Formula, Symmetry, System, Theory, Work function [eV], measured
Mn₂VGe(110), No. 225, -, r2SCAN+rVV10, 4.5, -
Hf₃Sn(041), No. 63, -, r2SCAN+rVV10, 4.2, -
HoIn(221), No. 221, -, DFT (r2SCAN), 3.7, -
rock-salt LaSb(100), -, -, DFT (r2SCAN), 3.9, -
YZr₂N₃(112), No. 139, -, r2SCAN+rVV10, 2.0, -
fcc Pr, Fm-3m, (111) surface, DFT (r2SCAN), 3.2, Pr (P63/mmc): work function 2.7 eV (value at 0 K)
cubic perovskite SrVO₃(110), -, -, DFT (r2SCAN), 4.1, -
Ni₈GaAs₂(121), No. 71, no spin, r2SCAN+rVV10, 4.7, -